DD-PBE0 run on Cs2PdS2 (Cmc21) finished: computed largest gap near EF = 2.498 eV, computed occupied-unoccupied gap = 2.498 eV